DFT results

With DFT-HSE06, we obtain for a (010) slab of Gd<sub>2</sub>Ti<sub>2</sub>O<sub>7</sub> (gadolinium titanate) (Cmc2<sub>1</sub>, orthorhombic) (top layer O, then Gd, from the bulk band edges) an E<sub>vac</sub> − E<sub>VBM</sub> of 7.61 eV.

With r2SCAN+U, we obtain for a (010) slab of columbite nickel(II) niobate (top layer 6 O, then Ni, from the bulk band edges) an E<sub>vac</sub> − E<sub>VBM</sub> of 8.24 eV.

Calculations on the (10-1) surface of Ba2V3O9 (P21) (ending in O (out of BaO) over Ba (out of BaO) and O, from the bulk band edges) with DFT-HSE06 yield an E<sub>vac</sub> − E<sub>VBM</sub> of 6.29 eV.

With DFT-HSE06, we obtain for a (100) slab of KTlO (C2/m, monoclinic) (top layer K, then Tl, from the bulk band edges) an E<sub>vac</sub> − E<sub>VBM</sub> of 3.83 eV.